formula	space group	system	method	remark	result	experimental value
BaFeTeO₆	P312	-	MACE-MPA-0 (machine-learned potential)	-	lowest optical phonon frequency at Γ (imaginary shown as negative) 85.64 cm-1	-
NbSe₂	P6₃/mmc	point defect Al(Nb) (site 1 of 2), 1 out of 12	HSE06+D3(BJ)	-	near-Fermi-level density of states (DOS, window half-width ≈ 0.4 eV) 0.460 states/eV per atom	-
Ir2Rh3Pt2	C2/m	-	HSE12s	-	near-Fermi-level density of states (DOS, window half-width ≈ 0.4 eV) 0.903 states/eV per atom	-
FeZn₂	I4₁/amd	-	HSEsol	-	calculated Eg 0.0 eV	-
TiCo₂Al	Imm2	(100)-oriented surface, slab thickness = 9.2 Å	r²SCAN	doubtful: a missing or small moment may come from starting with too little spin, or none	work function Φ 4.4 eV	-
TiNb₂Mo₃	Cmm2	point defect v(Mo) (q = 0) (next to 8 Mo), 24 atoms per supercell	OFR2	-	near-Fermi-level density of states (DOS, window half-width ≈ 0.4 eV) 1.090 states/eV per atom	-
Nb₂MoGe₆	C222	(001)-oriented surface, slab thickness = 13.4 Å	GGA-PBEsol	-	near-Fermi-level density of states (DOS, window half-width ≈ 0.2 eV) 0.605 states/eV per atom	-
PdAu₄InSn₂	Pm	point defect As(Sn) (next to 6 Au, 2 In and 2 Pd), 1 out of 8	r²SCAN	-	near-Fermi-level density of states (DOS, window half-width ≈ 0.4 eV) 0.319 states/eV per atom	-
Nb3CoC4	Pm-3m	-	HSE	-	cell volume per atom 11 A^3/atom	-
Zr6PtGe2	P31m	neutral Zr vacancy (11-fold site), 27-atom cell, from the pure elements	r²SCAN	-	defect formation energy 3.3 eV	-
AgAlO₂	-	film with its surfaces parallel to the (100) planes, around 11 Å in thickness	HSE	-	ionization potential 6.2 eV	-
Cu₃SbS₄	Pmn2₁	point defect Be(Cu) (site 2 of 2), 1 out of 12	r²SCAN+SOC	-	near-Fermi-level density of states (DOS, window half-width ≈ 0.4 eV) 0.358 states/eV per atom	-
alpha-Ge	-	-	GGA-PBEsol	-	near-Fermi-level density of states (DOS, window half-width ≈ 0.4 eV) 0.060 states/eV per atom	-
Cd₃Zn₃SSe₅	P1	point defect Sᵢ (q = 0), 24-atom host supercell, chemical potentials taken from the elemental phases	GGA-PBEsol	-	defect formation energy 1.4 eV	-
RuRhNi₂	I4̄m2	-	r²SCAN	-	formation energy from the elements 0.1 eV/atom	-
WVO₄	I4₁md	point defect N(O) (next to 2 V and 1 W), 12.5% N-doped	GGA-PBEsol	-	near-Fermi-level density of states (DOS, window half-width ≈ 0.4 eV) 0.395 states/eV per atom	-
LiNbO3-type ZnSnO₃	R3c	point defect Re(Zn), 1 out of 8	HSE	-	calculated largest Eg near the Fermi energy 1.499 eV; calculated highest occupied to lowest unoccupied eigenvalue gap 1.057 eV; total spin moment ms of the cell 3 μ_B	undoped ZnSnO3 (R3c): band gap = 3.4 eV
B20 CrGe	P2₁3	(001)-oriented surface, slab thickness = 9.4 Å	r²SCAN	doubtful: it includes the strain energy of another functional's geometry	specific surface energy 1.2 J m⁻²	-
Cd₅OS₄	I4̄m2	(100)-oriented surface, slab thickness = 4.1 Å	r²SCAN	doubtful: the cells may differ in a second way, such as a distortion that only some of them made, so their differences needn't come from the stated change	specific surface energy 0.4 J m⁻²	-
SrMgPtGa2	Imm2	(100) surface, 4.4 Å film	r²SCAN	doubtful	near-Fermi-level density of states (DOS, window half-width ≈ 0.2 eV) 0.563 states/eV per atom	-
Co2Pt5Ni3	C2/m	(100) surface, 16.3 Å film	GGA-PBEsol	-	specific surface energy 2.6 J m⁻²	-
Sc₂Zn	I4/mmm	(100)-oriented surface, slab thickness = 9.8 Å	HSE	-	calculated Eg 0.0 eV	-
Sc20TaGe11	Amm2	-	GGA-PBEsol	-	near-Fermi-level density of states (DOS, window half-width ≈ 0.4 eV) 0.742 states/eV per atom	-
Rb₂PtH₄	P4₂/mnm	point defect v(Pt) (q = 0), 56 atoms per supercell	r²SCAN	-	maximum host-atom displacement Δr_max 2.482 Å	-
Fe₅Rh	C2/m	-	GGA-PBEsol	without LO-TO splitting	maximum zone-center phonon frequency (no LO-TO splitting) 313 cm-1	-
NaLiBe2P2	P-3m1	Al substituting for Be, 1 in 8	r²SCAN+rVV10	-	substitutional energy 1.1 eV	-
VAlF5	Immm	(001) surface, 11.3 Å film	r²SCAN+D3(BJ)-ATM	doubtful: it includes the strain energy of another functional's geometry	specific surface energy 1.1 J m⁻²	-
Hf4MoPd3	P4/mmm	neutral Mo-on-Hf antisite (8-fold site), 32-atom cell, from the pure elements	DFT-LDA	doubtful: it includes the strain energy of another functional's geometry	defect formation energy 1.9 eV	-
rock-salt PbSe	Fm3̄m	point defect Ta(Pb), 1 out of 16	HSE	doubtful: the moment doesn't fit the electron count, so bands are partly filled on this k-mesh	calculated largest Eg near the Fermi energy 0.791 eV; calculated highest occupied to lowest unoccupied eigenvalue gap 0.000 eV; total spin moment ms of the cell 2 μ_B; highest spin moment of any atom 1.371 μ_B	undoped PbSe (rocksalt, Fm-3m): band gap = 0.26 eV (direct)
RhIrB₂O₆	R3̄	point defect Pt(Ir), 1 out of 4	r²SCAN	-	total spin moment ms of the cell 1 μ_B; highest spin moment of any atom 0.517 μ_B	-
CaAuGa₆	P4/mmm	-	optPBE-vdW	-	near-Fermi-level density of states (DOS, window half-width ≈ 0.4 eV) 0.295 states/eV per atom	-
Sc₂CoAl₃	P6₃/mmc	point defect Ni(Co), 16.7% Ni-doped	GGA-PBEsol	-	near-Fermi-level density of states (DOS, window half-width ≈ 0.4 eV) 0.770 states/eV per atom	-